- orthorhombic TiVO$_4$ (space group Pnc2): DFT-PBEsol B$_0$ 232 GPa
- hexagonal Rb$_2$Ag$_2$SeTe (space group P-6m2), (10-10) in-plane biaxial strain of -3%: DFT (LDA) V/N 28.2 Å3/atom
- tetragonal VPd (space group P4/mmm): DFT (LDA) (remark: without LO-TO splitting) highest Γ-point phonon frequency 245 cm^-1
- orthorhombic Zr$_2$AuCu (space group Cmmm): DFT (LDA) (remark: doubtful: it includes the strain energy of another functional's geometry) enthalpy of formation -0.29 eV atom⁻¹
- Ta3NbV6Al2 (space group R3m): PET-OMat-S (machine-learned potential) V/N 15.3 Å3/atom
- orthorhombic Mg$_2$InSc$_3$Cu$_6$ (space group Immm): DFT-r2SCAN V/N 16.0 Å3/atom
- rhombohedral Y$_2$Sc$_3$In$_2$N$_7$ (space group R3m), (0001) in-plane biaxial strain of -3%: DFT-HSE06 (remark: without LO-TO splitting) highest Γ-point phonon frequency 681 cm^-1
- hexagonal Ta$_3$N (space group P-6m2): PET-MAD-S 1.6 (machine-learned potential) enthalpy of formation -0.53 eV atom⁻¹
- ordered CuScSe0.5S0.5Te (space group No. 5): MACE-MPA-0+D3(BJ) (machine-learned potential) V/N 21.0 Å3/atom
- rock-salt BaO, (001) in-plane biaxial strain of +2.4%: DSH calculated lowest direct bandgap 4.554 eV; vs observed: unstrained BaO (NaCl type, Fm-3m): smallest direct gap = 3.98 eV (single crystal, 2 K, direct gap at X point)
- LiLu2NbO6 (space group R3): DFT-PBEsol G$_H$ 53.92 GPa, Hill Young's modulus E$_H$ 129.5 GPa, C$_{11}$ 209.2 GPa, C$_{12}$ 88.22 GPa, C$_{13}$ 23.68 GPa
- wurtzite AlAs, uniaxially strained by -2.4% along [0001]: PBEsol on HSE06 bands + spin-orbit coupling (remark: doubtful) μ$_p$ (∥ stress, 300 K) 481.1 cm² V⁻¹ s⁻¹, average μ$_h$ normal to the stress axis at 300 K 153.2 cm² V⁻¹ s⁻¹; vs observed: unstrained AlAs (zincblende, F-43m): hole mobility = 200 cm²/(V s) (300 K, intrinsic)
- rhombohedral Mg$_2$CdZnSe$_4$ (space group R3m): DFT-HSE06 enthalpy of formation -1.10 eV atom⁻¹
- hexagonal Te$_2$Se (space group P6$_3$mc), P = 1.5 GPa: CHGNet 0.3.0+D3(BJ) (machine-learned potential) (remark: without LO-TO splitting) highest Γ-point phonon frequency 164 cm^-1
- hexagonal Ti$_4$C$_2$SnP (space group P-6m2): HISS calculated VBM–CBM gap 0.00 eV
- orthorhombic Rb$_4$AuBr$_3$ (space group Cmmm): DFT-PBEsol (remark: without LO-TO splitting) highest Γ-point phonon frequency 91 cm^-1
- monoclinic MgCuInTe$_2$S (space group Cm): DFT-r2SCAN V/N 27.9 Å3/atom
- rhombohedral CdZn$_4$S$_2$Te$_3$ (space group R3m), (10-10) in-plane biaxial strain of +0.8%: DFT-HSE06 lowest Γ-point phonon frequency excluding acoustic modes (imaginary reported as negative) 29.56 cm^-1
- Sn3SiGe4 (space group Pm): DFT-r2SCAN density of electronic states g(E) within roughly 0.4 eV on either side of the Fermi level 0.061 states/eV per atom, highest Γ-point phonon frequency of the simulation cell 359.7 cm^-1, enthalpy of mixing ΔH$_{mix}$ from the Pmna end members SnGe and SiGe 29.65 meV/atom
- monoclinic HfRuIBr$_5$ (space group Cm): TPSSh (remark: doubtful: it includes the strain energy of another functional's geometry) enthalpy of mixing ΔH$_{mix}$ from the P-31m end members HfRuI$_6$ and HfRuBr$_6$ 0.662 meV/atom
- monoclinic NaS$_2$F$_2$ (space group C2/m): DFT-HSE06 (remark: without LO-TO splitting) highest Γ-point phonon frequency 793 cm^-1
- trigonal Pb$_4$Cd$_2$Se$_5$Te (space group P-3m1): WC calculated VBM–CBM gap 0.17 eV
- tetragonal SrTaO$_3$ (space group P4/mbm): r2SCAN+D3(BJ)-ATM density of electronic states g(E) within roughly 0.4 eV on either side of the Fermi level 0.234 states/eV per atom
- tetragonal La$_2$O$_2$Se (space group I4/mmm), (001) in-plane biaxial strain of -1%: DFT-PBEsol strain-induced change in total energy 2.470 meV/atom, ⟨σ$_∥$⟩ (tension positive) -1.897 GPa